r2SCAN gives the neutral V_N defect (next to 1 Al) in trigonal InAlNSb (space group P3m1, No. 156) (32-atom cell) a density of electronic states g(E) within roughly 0.4 eV on either side of the Fermi level of 0.199 states/eV per atom.
PET-MAD-S 1.6 (machine-learned potential) predicts that MgSc5Pt4 (space group P4/mmm) has a cell volume per atom of 18.6 Å³ per atom.
HSE06 gives the (010) surface of monoclinic Pb3SnSSe3 (space group Cm, No. 8) (4.2 Å film) a calculated lowest direct bandgap of 2.152 eV.
HSE06 gives the neutral V_Ru defect in monoclinic NaSr2RuO6 (space group P2_1/c, No. 14) (40-atom cell) (remark: doubtful) a calculated largest spacing between adjacent energy levels near the Fermi level of 0.389 eV, a calculated E_LUMO − E_HOMO of 0.252 eV, a net μ_spin per cell of 4 μ_B and a largest atomic spin magnetic moment of 0.827 μ_B.
r2SCAN+D3(BJ)-ATM+SOC predicts that the (101) surface of tetragonal HfPd5In4 (space group P4/mmm, No. 123) (9.7 Å film) has a work function Φ of 4.50 eV.
HSE06 gives the neutral V_Zn defect (site 4 of 7) in monoclinic ordered Hg0.125Zn0.875S (space group Cm, No. 8) (32-atom cell, from the pure elements) (remark: doubtful: it includes the strain energy of another functional's geometry) an E_form of 5.29 eV.
HSE06 predicts that the (0001) surface of CaAu3Zn3 (space group P63/m) (8.4 Å film) has a work function Φ of 3.59 eV.
PBEsol gives the (0001) surface of trigonal Ni3Cu2Al (space group P-3m1, No. 164) (12.3 Å film) a density of electronic states g(E) within roughly 0.2 eV on either side of the Fermi level of 0.971 states/eV per atom.
r2SCAN predicts that monoclinic Zr7TaAu2C4As2 (space group Cm, No. 8) (close pair) has a shortest Ta···Ta pair distance d_min of 2.994 Å.
r2SCAN+SOC predicts that a sheet of MgZnBi has a work function Φ of 3.91 eV.
r2SCAN gives tetragonal Zr2TaNbNi4Ge8 (space group I4mm, No. 107) a calculated bandgap energy of 0.00 eV.
r2SCAN predicts that the neutral Mn_P defect in hexagonal MnMoP2 (space group P6_3/mmc, No. 194) (32-atom cell, from the pure elements) (remark: doubtful: this method may have relaxed the cell to another structure than the given one) has an E_form of 2.90 eV.
r2SCAN predicts that the (10-10) surface of hexagonal Y2CuAl3 (space group P6_3/mmc, No. 194) (4.8 Å film) has a mean nearest-neighbour distance of 2.812 Å, a film thickness t from the outermost nuclear positions of 3.607 Å and a minimum interatomic distance of 2.621 Å.
WC predicts that the (010) surface of OsBiSe (space group P21/c) (16.0 Å film) has a valence band maximum below the vacuum level of 4.52 eV.
MACE-MPA-0 (machine-learned potential) gives hexagonal ZrCoGa (space group P-62m, No. 189) a cell volume per atom of 15.6 Å³ per atom.
HSEsol predicts that the (100) surface of GaAl4AsSb4 (space group Imm2) (6.4 Å film) has a valence band maximum below the vacuum level of 5.40 eV.